DFT results

| crystal | case | functional | remark | result |
|---|---|---|---|---|
| a-SiO2 slab with 4.1 surface OH per nm² | MoOF4 adsorbed on a full inhibitor layer of bis(dimethylamino)dimethylsilane (bound by SiMe2(NMe2)2 + H* → SiC4H12N* + C2H7N; 2.1 per nm²), supercell area 1.45 nm², p_gas = 10 Pa | transition-state theory on r²SCAN+rVV10 | not checked against measurements; one patch of a glass that a learned potential made; the slab has a lower form; with estimated vibrations | log10 of the equilibrium fractional coverage by the intact molecule, ignoring reactions (400 °C) -5.8 |
| In-Ga-Zn oxide (amorphous, 2:1:2 metal atomic ratio) | Zn atom (neighbours O at 1.97, 2.01, 2.03 and 2.10 Å; H at 1.83 Å; nearest metal Zn at 2.85 Å; 1.83 Å from the defect) at interstitial H (charge -1; as H on metal; nearest metals Zn at 1.8 Å, In at 1.9 Å, Zn at 2.4 Å, In at 3.3 Å and Zn at 3.4 Å) | LAK on r²SCAN geometries | such values missed their lab check; a learned potential made the glass; usually not the lowest form at this charge | quadrupole coupling C_Q of ⁶⁷Zn 15.5 MHz; field-gradient asymmetry η 0.60 |
| a-InGaZnO4 at a low density of 5.53 g/cm³ | In atom (bonded to 5 O; 3.53 Å from the defect) at interstitial H (charge -1; as H on metal; nearest metals Ga at 1.6 Å, Zn at 1.7 Å, Ga at 3.1 Å, Ga at 3.1 Å and Ga at 3.1 Å) | r²SCAN | such values missed their lab check, which had only other elements; a learned potential made the glass; usually not the lowest form at this charge | quadrupole coupling C_Q of ¹¹⁵In 164 MHz; field-gradient asymmetry η 0.53 |
| the third transition state in the aqueous cleavage of the Si-N bond of Si(NH2)2F-NHSiH3 (a cluster model of silicon nitride) by HF2⁻ | 2 further explicit waters, etchant at 1 mol/L, associative path; at this point: Si-F forms | B3LYP-D4/C-PCM | - | Si-N distance (bond to the leaving group) 1.762 Å; magnitude of the imaginary frequency 162 cm-1; Si-F distance (forming bond) 2.404 Å; angle between the forming bond and the bond to the leaving group 166 degrees |
| the reaction cyclo[CCCH2CHCHCHCHCH]* → CH2CHCHCHCHCHCC* on Cu(111) | - | rev-vdW-DF2 | not checked against measurements | reaction energy (each species adsorbed separately) 0.15 eV |
| O3 on (2×1) Si0.5Ge0.5(100) with the dimer dangling bonds saturated by chlorine, one Cl per dimer atom | coverage 0.82 per nm², reacted: split into 2 × O (on Si) and O (on Ge and Si), 2 O-O bonds opened | HSE06-D3//r²SCAN+rVV10 | not checked against measurements; one random arrangement of the alloy; other products may be lower | reactive adsorption energy from the gas (negative if exothermic) -12.22 eV |
| SiO2 on the polar faces of 4H-SiC | C atom (bonded to 1 C at 1.30 Å and 2 Si at 1.83 Å; bonded to the added C; 6.1 Å into the 4H-SiC from the interface at the C face (000-1) of 4H-SiC) at interstitial C (charge +1; spin moment 1 μB; 5.3 Å into the 4H-SiC from the interface at the C face (000-1) of 4H-SiC) in a stack | PBEsol ΔSCF on HSE06 geometries | atoms' shifts narrowly missed their lab check; one small model of the interface; includes a move of the unpaired electrons, which photoemission may not show | final-state (screening) part of the C 1s shift (relative to the mean line inside the 4H-SiC without the defect) -0.67 eV |
| pseudomorphic Ru on clean W-terminated WC(0001) | 3-monolayer film | r²SCAN+rVV10 | - | work function 4.81 eV; shortest distance from the first layer to substrate W 2.72 Å; Bader charge per atom of the first layer -0.31 e; magnitude of the top layer's Hirshfeld spin moment per atom 0.00 μB; top layer's d-band centre relative to the Fermi level -1.46 eV |
| clean Si(111)-2×2 with adatoms | band of the Si-Si stretch of SiH3 bonded to Si (mixed with the Si-Si stretch of SiH2 bonded to two Si; motion of the slab's own bonds; one mode per cell) at the reacting site after the step Si2H6(g) → Si2H5* + H* (at an adatom and the nearest rest atom (bare Si and bare Si)), cell covering 1.5 square nanometres | PBEsol | not checked against measurements; the product may have lower forms | infrared intensity (per cell, field normal to the surface) 1.0 km/mol |
| the gas-phase dissociative ionization e⁻ + AlH(SiH3) → AlH + SiH3⁺ + 2 e⁻ | - | B2GP-PLYP-D3(BJ)//ωB97X-D3(BJ) | not checked against measurements | thermochemical threshold energy at 0 K 9.57 eV |
| (-111)-oriented monoclinic HfO2 after surface hydroxylation (2.3 × 10¹⁴ terminal and 2.3 × 10¹⁴ bridging OH groups/cm²) | C atom (in C8H20HfN2; bonded to 2 H, N and C; one of 4 alike) of the adsorbed product of the step O-H* + O-Hf(NEt2)3* → (O)2Hf(NEt2)2* + HNEt2 (earlier: Hf(NEt2)4 binds at O-H and loses NEt2 as HNEt2), coverage = 0.76/nm2 | PBEsol ΔSCF on r²SCAN+rVV10 geometries | not checked against measurements; the product may have lower forms | core-level C 1s binding-energy shift (relative to C bonded to 2 H, N and C in gaseous Hf(NEt2)4) -0.52 eV |
| the gas-phase reaction AlH2(dmap) → AlH(CH3N(CH3)CH2CH(CH2)O) + H2 | dmap: 1-dimethylamino-2-propoxide | ωB97M(2)//PBE0-D3(BJ) | not checked against measurements | reaction enthalpy at 298 K 133.1 kJ/mol |